First-principles data

α-cristobalite SiO2(101) with 4.9 single silanols per nm², band of the antisymmetric Mo-Cl stretch of Cl bonded to Mo (one mode per cell) at the reacting site after the step O-MoCl4* + N2H4 → O-MoCl3(NHNH2)* + HCl (earlier: MoCl5 binds at O-H and loses Cl as HCl), 1.6 nm² cell
functional: r2SCAN+rVV10
remark: not checked against measurements; the product may have lower forms
infrared intensity per cell for polarization perpendicular to the surface: 0.0 km/mol